Calculated properties

Crystal & Space group & System & Functional & Calculated band gap [eV] \\
\hline
AsB2P & #115 & 1/1 SL & HSE06 & 1.81 \\
Al2AuKO4 & #187 & 1/1 SL & PBEsol & 1.07 \\
Ag2PdSr & #63 & - & r2SCAN & 0.00 \\
Ca4LaLuGe2N2 & P4/mmm & 2 + 2 superlattice & WC & 0.00 \\